Calculated properties

Crystal; Space group; Case; Functional; Result; measured
TaNbC2; P4/mmm; -; DFT (PBEsol); "unit-cell edge length a 3.145 Å; lattice parameter c 4.441 Å; ρ 11.26 g/cm3; avg. NN distance rNN 2.221 Å"; -
boron nitride; F-43m; 3 GPa; r2SCAN meta-GGA; "unit-cell edge length a 3.601 Å; ρ 3.531 g/cm3; avg. NN distance rNN 1.559 Å; smallest first-neighbour distance of boron 1.559 Å; maximum first-shell B–neighbour separation r_max 1.559 Å; volumetric change -0.752 %"; "BN (c-BN, F-43m) at ambient pressure: a = 3.616 Å (298 K, X-ray structural analysis); BN (cubic, F-43m) at ambient pressure: density 3.47 g/cm³ (298 K)"
GaAlSb2; R3m; -; DFT (PBEsol); "unit-cell edge length a 4.344 Å; lattice parameter c 21.28 Å; ρ 4.873 g/cm3; avg. NN distance rNN 2.655 Å"; -
B2NP; Cm; -; DFT (PBEsol); "unit-cell edge length a 10.72 Å; cell length b 2.874 Å; lattice parameter c 6.958 Å; ρ 3.220 g/cm3; avg. NN distance rNN 1.688 Å; conventional-cell β 106.1 °"; -
RuCo3Si8; Cmmm; 2.5 GPa; DFT (PBE); "unit-cell edge length a 7.583 Å; cell length b 11.06 Å; lattice parameter c 3.781 Å; ρ 5.262 g/cm3; avg. NN distance rNN 2.314 Å; smallest first-neighbour distance of cobalt 2.275 Å"; -
Ga3AlAsSb3; R3m; -1.5% biaxial strain in the (0001) plane; DFT (PBEsol); "unit-cell edge length a 4.187 Å; lattice parameter c 41.90 Å; ρ 5.296 g/cm3; avg. NN distance rNN 2.554 Å; smallest first-neighbour distance of gallium 2.463 Å; maximum first-shell Ga–neighbour separation r_max 2.633 Å"; -
Ce3HfO8; P4/mmm; -; DFT (PBE); "unit-cell edge length a 3.786 Å; lattice parameter c 10.78 Å; ρ 7.811 g/cm3; avg. NN distance rNN 2.308 Å; smallest first-neighbour distance of oxygen 2.259 Å; maximum first-shell O–neighbour separation r_max 2.773 Å"; -
Sc2In2AlN5; R3m; -; DFT (PBEsol); "unit-cell edge length a 3.163 Å; lattice parameter c 38.68 Å; ρ 6.192 g/cm3; avg. NN distance rNN 2.214 Å"; -
TiSn2S2Se4; P3m1; -; rev-vdW-DF2; "unit-cell edge length a 3.701 Å; lattice parameter c 18.01 Å; ρ 5.171 g/cm3; avg. NN distance rNN 2.632 Å"; -
V3Ni3As2; C2; -; DFT (PBE); "unit-cell edge length a 13.06 Å; cell length b 4.882 Å; lattice parameter c 9.187 Å; conventional-cell β 134.3 °"; -
Mn2CoPd; P4/mmm; -; DFT (PBEsol); "unit-cell edge length a 2.924 Å; lattice parameter c 6.003 Å; ρ 8.907 g/cm3; avg. NN distance rNN 2.519 Å; smallest first-neighbour distance of cobalt 2.480 Å; maximum first-shell Co–neighbour separation r_max 2.480 Å"; -
Sr3ZnVO6; Cc; -; PBE+U; "unit-cell edge length a 9.537 Å; cell length b 9.832 Å; lattice parameter c 6.536 Å; conventional-cell β 94.60 °"; -